DFT results

5-cation-layer unsupported (011) slab of polar Pmn2_1 HfO<sub>2</sub>, indexed using lattice constants 3.4 × 5.1 × 3.8 Å, uncoated, each face named for its polarity prior to relaxation by PBEsol on r2SCAN+rVV10 geometries (remark: not checked against measurements; the film left that phase as it relaxed, and what it became depends on the search) -> surface excess energy per unit area relative to the parent crystal, averaged over both sides 0.870 J m-2, ΔE vs. bulk monoclinic (P21/c) 350.9 meV per cation, E<sub>vac</sub>(P+ face) − E<sub>vac</sub>(P− face) 0.00 eV
vacuum-separated ZrO<sub>2</sub> (111) slab containing 5 cation planes and constructed from the non-centrosymmetric orthorhombic structure (space group Pca2_1), unpassivated film, in-plane lattice biaxially strained by -3%, c is the polar axis, surface names follow its pre-relaxation polarization by r2SCAN+rVV10 (remark: not checked against measurements; the film left that phase as it relaxed, and what it became depends on the search) -> (E<sub>slab</sub> − N·E<sub>bulk</sub>)/(2A), with E<sub>bulk</sub> at the same strain as the slab 1.212 J m-2, total energy referenced to the zero-strain bulk monoclinic phase (space group P21/c) 440.0 meV per cation, E<sub>vac</sub>(P+ face) − E<sub>vac</sub>(P− face) 0.00 eV